Calculated properties

## BaLaTe2 in P4/mmm, #123, Se(Te) center (next to 4 Ba and 2 La), 1 out of 16
LDA results
remark: doubtful: it includes the strain energy of another functional's geometry
substitutional energy: -0.62 eV

## ilmenite-type ZnTiO3, Cd(Zn) center, 1 out of 8
HSE06 results
substitutional energy: 0.95 eV

## Mn4RuCo3 in Pmmm, #47, Cu(Co) center (site 1 of 2), 1 out of 12
PBEsol results
substitutional energy: 0.82 eV

## Ca6Sn2NS in Fm-3m, #225, Na(Ca) center, 1 out of 18
PET-OMAD-S (machine-learned potential) results
substitutional energy: 1.74 eV